First-principles data

According to HSE06, tetragonal CuIn<sub>3</sub>As<sub>2</sub>S<sub>2</sub> (space group P-4m2) (cell parameters taken from CuIn<sub>3</sub>P<sub>2</sub>S<sub>2</sub>) has a calculated energy gap of 0.8 eV.
At the r2SCAN level, rhombohedral Ba<sub>2</sub>AuAs (space group R3m) shows a heat of formation of -1.1 eV per atom.
According to PBEsol, rhombohedral Hg<sub>2</sub>SeTe (space group R3m) (biaxially strained by +4.5% in the (11-20) plane, cell otherwise fixed) (remark: without LO-TO splitting) has a top zone-centre optical mode of 143 cm^-1.
According to PBEsol, L10 NiPt has a calculated energy gap of 0.0 eV. Measurements on Pt0.5Ni0.5 (alloy, disordered fcc, Fm-3m) find a band gap of 0 eV (a metal, no gap).
At the SCAN+rVV10 level, tetragonal Ba<sub>4</sub>MgIn (space group P4/mmm) (remark: doubtful) shows a DOS near E<sub>F</sub> (about ±0.2 eV) of 0.754 states/eV per atom.
At the PBEsol level, tetragonal CdSc<sub>2</sub>S<sub>4</sub> (space group P-42m) shows a heat of formation of -1.3 eV per atom.
According to r2SCAN, Ba4La2AlInO2 (space group I4/mmm) (remark: without LO-TO splitting) has a top zone-centre optical mode of 309 cm^-1.
At the LDA level, trigonal SnSb<sub>4</sub>Te<sub>7</sub> (space group P-3m1) (remark: doubtful: the gap is so narrow that the bands may be crossed or inverted) shows a calculated E<sub>g</sub>^dir of 0.099 eV.
At the HSE06 level, LaTa2Ru3 (space group P4/mmm) shows a calculated energy gap of 0.0 eV.
According to HSE06, C15 TiCo<sub>2</sub> (+3% (110) biaxial strain) has a wavenumber of the lowest-lying optical phonon at the Brillouin zone centre (negative if imaginary) of -128.0 cm^-1.
At the HSE06 level, rhombohedral Mg<sub>2</sub>CdZn<sub>2</sub>Se<sub>5</sub> (space group R3m) (+0.5% (0001) biaxial strain) shows a calculated energy gap of 2.2 eV.
At the LDA level, tetragonal Ba<sub>2</sub>ZnAl<sub>7</sub> (space group P-4m2) shows a heat of formation of -0.3 eV per atom.